Relaxed structures from a DFT study of the reaction SiH4(g) + Cl* → SiH3* + HCl(g) (exchange with a surface group; the two bonds swap partners) at a surface Sn atom next to Ge on Cl-covered Ge(001)-2×1

They can include metastable forms and reference structures, such as a clean host or a free molecule. Learned potentials proposed many of the starting structures, and made any amorphous part.

A slab (Cl16Ge111H36SiSn), relaxed in r2SCAN+rVV10 with the first 64 atoms held:
165
Lattice="16.001 0 0 0 16.001 0 0 0 27.5" pbc="T T F"
H 2 0.829 6
H 6 0.829 6
H 10.001 0.829 6
H 14.001 0.829 6
H 2 3.171 6
H 6 3.171 6
H 10.001 3.171 6
H 14.001 3.171 6
H 2 4.829 6
H 6 4.829 6
H 10.001 4.829 6
H 14.001 4.829 6
H 2 7.171 6
H 6 7.171 6
H 10.001 7.171 6
H 14.001 7.171 6
H 2 8.83 6
H 6 8.83 6
H 10.001 8.83 6
H 14.001 8.83 6
H 2 11.172 6
H 6 11.172 6
H 10.001 11.172 6
H 14.001 11.172 6
H 2 12.83 6
H 6 12.83 6
H 10.001 12.83 6
H 14.001 12.83 6
H 2 15.172 6
H 6 15.172 6
H 10.001 15.172 6
H 14.001 15.172 6
Ge 2 2 7
Ge 6 2 7
Ge 10.001 2 7
Ge 14.001 2 7
Ge 2 6 7
Ge 6 6 7
Ge 10.001 6 7
Ge 14.001 6 7
Ge 2 10.001 7
Ge 6 10.001 7
Ge 10.001 10.001 7
Ge 14.001 10.001 7
Ge 2 14.001 7
Ge 6 14.001 7
Ge 10.001 14.001 7
Ge 14.001 14.001 7
Ge 0 2 8.414
Ge 4 2 8.414
Ge 8.001 2 8.414
Ge 12.001 2 8.414
Ge 0 6 8.414
Ge 4 6 8.414
Ge 8.001 6 8.414
Ge 12.001 6 8.414
Ge 0 10.001 8.414
Ge 4 10.001 8.414
Ge 8.001 10.001 8.414
Ge 12.001 10.001 8.414
Ge 0 14.001 8.414
Ge 4 14.001 8.414
Ge 8.001 14.001 8.414
Ge 12.001 14.001 8.414
Ge 4.026 0 9.821
Ge 7.971 0.001 9.82
Ge 12.033 0 9.819
Ge 15.976 0 9.821
Ge 4.023 3.998 9.82
Ge 7.976 4 9.822
Ge 12.029 4 9.822
Ge 15.975 4 9.821
Ge 4.029 8.001 9.827
Ge 7.972 8.002 9.824
Ge 12.024 8.001 9.829
Ge 15.972 8.001 9.824
Ge 4.025 12.001 9.822
Ge 7.978 12 9.825
Ge 12.026 11.998 9.826
Ge 15.974 12.001 9.822
Ge 10.003 0.003 11.147
Ge 2.001 0 11.161
Ge 1.998 4.002 11.162
Ge 10.003 4.006 11.162
Ge 1.998 8.001 11.163
Ge 9.994 8.005 11.171
Ge 1.998 12 11.161
Ge 10.002 11.988 11.174
Ge 5.998 -0.001 11.306
Ge 14.005 0 11.305
Ge 5.997 3.994 11.299
Ge 14.005 3.999 11.305
Ge 6.004 8.002 11.317
Ge 14 8.002 11.313
Ge 6 12.005 11.303
Ge 14.002 12 11.308
Ge 2.001 2 12.536
Ge 10.004 1.998 12.528
Ge 1.994 6.001 12.541
Ge 9.99 6.005 12.545
Ge 1.995 10.001 12.54
Ge 2 14.001 12.538
Ge 10.001 14.008 12.522
Ge 9.991 9.991 12.571
Ge 5.997 1.998 12.761
Ge 14.005 1.999 12.762
Ge 5.994 5.987 12.756
Ge 14.004 5.996 12.763
Ge 5.998 10.014 12.765
Ge 14.001 10.004 12.771
Ge 5.999 14.003 12.764
Ge 14.006 14.002 12.76
Ge 0.091 2 14.08
Ge 3.911 2 14.08
Ge 8.091 1.978 14.065
Ge 11.916 1.998 14.071
Ge 8.07 5.944 14.073
Ge 0.085 6 14.09
Ge 3.912 5.995 14.075
Ge 11.914 5.999 14.067
Ge 0.086 10 14.091
Ge 3.911 10.007 14.076
Ge 11.918 9.998 14.099
Ge 8.068 10.063 14.106
Ge 0.09 14 14.081
Ge 3.911 14.001 14.081
Ge 8.094 14.027 14.066
Ge 11.911 14.008 14.06
Ge 0.74 0 15.335
Ge 3.261 0.001 15.335
Ge 8.748 0.003 15.33
Ge 11.268 0.001 15.329
Ge 0.738 3.998 15.34
Ge 3.261 4 15.338
Ge 8.741 3.959 15.313
Ge 11.26 3.997 15.321
Ge 0.757 8 15.34
Ge 3.27 8.001 15.32
Ge 0.74 12.002 15.341
Ge 3.261 12.002 15.338
Ge 11.274 12.02 15.332
Ge 8.747 12.055 15.335
Ge 11.419 7.986 15.409
Sn 8.713 7.988 15.575
Cl 12.595 7.921 17.215
Cl 8.004 0.006 17.348
Cl 12.01 0.015 17.347
Cl 8.014 3.983 17.339
Cl 7.962 12.067 17.34
Cl 12.087 12.116 17.323
Cl 0.002 0 17.355
Cl 4 0.001 17.355
Cl 4.004 4.004 17.355
Cl 11.977 4.012 17.35
Cl 15.997 3.995 17.358
Cl 0.155 8.004 17.403
Cl 3.963 8.007 17.353
Cl 0.013 12.004 17.365
Cl 4 11.999 17.358
Cl 7.607 7.839 17.623
H 10.112 9.699 17.836
Si 10.167 9.493 19.308
H 10.26 8.044 19.594
H 11.364 10.187 19.836
H 8.94 10.058 19.913

A slab (Cl15Ge111H35SiSn), relaxed in r2SCAN+rVV10 with the first 64 atoms held:
163
Lattice="16.001 0 0 0 16.001 0 0 0 27.5" pbc="T T F"
H 2 0.829 6
H 6 0.829 6
H 10.001 0.829 6
H 14.001 0.829 6
H 2 3.171 6
H 6 3.171 6
H 10.001 3.171 6
H 14.001 3.171 6
H 2 4.829 6
H 6 4.829 6
H 10.001 4.829 6
H 14.001 4.829 6
H 2 7.171 6
H 6 7.171 6
H 10.001 7.171 6
H 14.001 7.171 6
H 2 8.83 6
H 6 8.83 6
H 10.001 8.83 6
H 14.001 8.83 6
H 2 11.172 6
H 6 11.172 6
H 10.001 11.172 6
H 14.001 11.172 6
H 2 12.83 6
H 6 12.83 6
H 10.001 12.83 6
H 14.001 12.83 6
H 2 15.172 6
H 6 15.172 6
H 10.001 15.172 6
H 14.001 15.172 6
Ge 2 2 7
Ge 6 2 7
Ge 10.001 2 7
Ge 14.001 2 7
Ge 2 6 7
Ge 6 6 7
Ge 10.001 6 7
Ge 14.001 6 7
Ge 2 10.001 7
Ge 6 10.001 7
Ge 10.001 10.001 7
Ge 14.001 10.001 7
Ge 2 14.001 7
Ge 6 14.001 7
Ge 10.001 14.001 7
Ge 14.001 14.001 7
Ge 0 2 8.414
Ge 4 2 8.414
Ge 8.001 2 8.414
Ge 12.001 2 8.414
Ge 0 6 8.414
Ge 4 6 8.414
Ge 8.001 6 8.414
Ge 12.001 6 8.414
Ge 0 10.001 8.414
Ge 4 10.001 8.414
Ge 8.001 10.001 8.414
Ge 12.001 10.001 8.414
Ge 0 14.001 8.414
Ge 4 14.001 8.414
Ge 8.001 14.001 8.414
Ge 12.001 14.001 8.414
Ge 4.026 0 9.821
Ge 7.973 0 9.821
Ge 12.031 0 9.82
Ge 15.975 0 9.822
Ge 4.027 3.999 9.821
Ge 7.979 4 9.824
Ge 12.027 4.001 9.825
Ge 15.974 4 9.822
Ge 4.029 8.001 9.824
Ge 7.973 8.001 9.822
Ge 12.025 8.001 9.825
Ge 15.971 8.001 9.822
Ge 4.027 12.001 9.822
Ge 7.979 12.001 9.824
Ge 12.023 11.998 9.828
Ge 15.971 12.002 9.821
Ge 2.001 0.002 11.16
Ge 10.003 -0.001 11.154
Ge 2 4.001 11.158
Ge 10.003 4.009 11.171
Ge 1.998 8.001 11.157
Ge 9.997 8.001 11.162
Ge 1.997 12.004 11.156
Ge 9.998 11.986 11.178
Ge 5.998 0 11.305
Ge 14.003 0 11.308
Ge 6.002 3.997 11.301
Ge 14.003 4.001 11.308
Ge 6.001 8.001 11.31
Ge 14 8.001 11.31
Ge 6.003 12.003 11.304
Ge 14 12 11.309
Ge 2.002 2.002 12.536
Ge 10.004 1.997 12.532
Ge 1.998 6.002 12.534
Ge 9.999 6.013 12.549
Ge 1.991 10.004 12.529
Ge 2 14.002 12.535
Ge 10.002 14.002 12.533
Ge 9.988 9.981 12.563
Ge 6 1.998 12.76
Ge 14.004 2 12.763
Ge 6.009 5.992 12.755
Ge 14 6 12.765
Ge 6.008 10.008 12.76
Ge 13.996 10.002 12.767
Ge 6 14.003 12.761
Ge 14.002 14.001 12.763
Ge 0.091 2.001 14.078
Ge 3.914 2.002 14.079
Ge 8.089 1.977 14.07
Ge 11.915 2 14.076
Ge 0.09 6.002 14.082
Ge 3.92 5.997 14.064
Ge 8.084 5.995 14.079
Ge 11.916 6.018 14.082
Ge 0.086 10.001 14.083
Ge 3.912 10.012 14.055
Ge 8.073 10.002 14.106
Ge 11.912 9.983 14.087
Ge 0.09 14.002 14.078
Ge 3.913 14.003 14.076
Ge 8.089 14.019 14.073
Ge 11.913 14.002 14.075
Ge 0.741 0.001 15.333
Ge 3.262 0.002 15.332
Ge 8.748 -0.001 15.335
Ge 11.268 0.001 15.333
Ge 0.743 4.001 15.335
Ge 3.265 4.006 15.331
Ge 8.738 3.983 15.285
Ge 11.257 4.006 15.315
Ge 0.755 8.002 15.335
Ge 3.273 8.008 15.299
Ge 0.74 12.002 15.334
Ge 3.262 12.001 15.328
Ge 8.736 12.02 15.302
Ge 11.258 11.999 15.319
Ge 11.315 8 15.395
Sn 8.638 7.986 15.697
Cl 8.013 4.052 17.324
Cl 4.043 8.038 17.318
Cl 12.338 7.999 17.304
Cl 4.016 11.989 17.345
Cl 8.007 11.977 17.337
Cl 0.007 0.001 17.355
Cl 4 0.001 17.353
Cl 8.004 0.006 17.354
Cl 12.009 0.001 17.353
Cl 0.003 3.999 17.355
Cl 4.014 4.023 17.35
Cl 11.952 4.013 17.355
Cl 0.103 8.001 17.384
Cl 0.003 12.004 17.355
Cl 11.97 12.001 17.352
Si 7.967 7.752 18.186
H 6.729 6.95 18.258
H 7.779 9.108 18.744
H 9.109 7.052 18.814
